When NbRb3O8 (space group I-42m) is calculated with r²SCAN, the electron effective mass is 2.31 m₀. We ran WC on ordered Al0.25Ga0.75P (space group P-43m) (+1.2% biaxial strain in the (001) plane) and found that its electron effective mass is 0.31 m₀. We ran GFN1-xTB (tight binding) on GeSi9 (space group I-4) (remark: doubtful) and found that its electron effective mass is 0.37 m₀. We ran GGA-PBE on ordered ZnTe0.75S0.25 (space group P-43m) (-1.6% biaxial strain in the (001) plane) (remark: doubtful) and found that its electron effective mass is 0.12 m₀. When TiFe2BaO6 (space group R3) is calculated with SCAN (remark: doubtful), the electron effective mass is 4.92 m₀. We ran GGA-PBEsol on MgInAlO4 (space group Imma) (+1% uniaxial strain along [001]) and found that its electron effective mass is 0.30 m₀. We ran DFT-LDA on ordered GaP0.25As0.75 (space group Amm2) (-1.5% biaxial strain in the (001) plane) and found that its electron effective mass is 0.05 m₀. When GaP0.25As0.75 (alloy, F-43m) is measured, the electron mass is 0.15 m_e (5.7e+18 carriers per cm³, 300 K, n-type, reflectivity and Faraday rotation). When rutile titania (+1.5% shear strain between [001] and [100]) is calculated with r²SCAN (remark: doubtful), the electron effective mass is 0.87 m₀. When unstrained TiO2 (anatase, I41/amd) is measured, the electron mass is 1 m_e (approximate). We ran r2SCAN+D4 on Zn2Mg5O7 (space group C2/m) (+4.5% uniaxial strain along [010], other dimensions held) and found that its electron effective mass is 0.32 m₀. When CuAlCl4 (space group P-42c) (+3% shear strain between [001] and [110]) is calculated with r²SCAN, the electron effective mass is 0.41 m₀. When high quartz (silicon dioxide) is calculated with r²SCAN, the electron effective mass is 0.52 m₀. In the lab, SiO2 (amorphous) shows an electron mass of 0.5 m_e (film, tunnelling effective mass, thermally grown thin oxide, Fowler-Nordheim tunnelling). When BaPbZr2O6 (space group Pmm2) (+3% biaxial strain in the (001) plane, other dimensions held) is calculated with GGA-PBE (remark: doubtful), the electron effective mass is 0.76 m₀.